Computed values

[rigid-ion Morse (force field)] magnesium zinc oxide (MgZn2O3) [I-4m2], (100) biaxial strain, ε = +2%: energy relative to the unstrained cell = 6.358 meV/atom, mean in-plane stress, positive in tension = 4.357 GPa
[r²SCAN] NaPF6 [Fm-3m], +4.5% biaxial strain in the (001) plane, other dimensions held (remark: doubtful): energy relative to the unstrained cell = 8.455 meV/atom
[PBE+D3] GaAlN2 [P4/mmm], -2.4% biaxial strain in the (001) plane: energy relative to the unstrained cell = 14.82 meV/atom, mean in-plane stress, positive in tension = -11.56 GPa
[WC] MgZnSSe [P3m1], under biaxial strain of -1.5% in the (0001) plane, other dimensions fixed: energy relative to the unstrained cell = 4.152 meV/atom, mean in-plane stress, positive in tension = -2.016 GPa
[SevenNet-0+D3(BJ) (machine-learned potential)] Sr2NH [R-3m], uniaxial [11-20] strain of -1.2%: energy relative to the unstrained cell = 0.619 meV/atom, uniaxial stress, positive in tension = -0.877 GPa
[PBE+D3] zinc oxide (ZnO) [F-43m], (001) biaxial strain, ε = +2.4%: energy relative to the unstrained cell = 3.450 meV/atom, mean in-plane stress, positive in tension = 1.941 GPa
[GFN1-xTB (tight binding)] Ti [P6/mmm], -0.5% uniaxial strain along [1-100]: energy relative to the unstrained cell = 0.095 meV/atom, uniaxial stress, positive in tension = -0.876 GPa
[PET-OMAD-S (machine-learned potential)] zinc-blende BAs, (111) biaxial strain, ε = -2.4%: energy relative to the unstrained cell = 17.24 meV/atom, mean in-plane stress, positive in tension = -8.806 GPa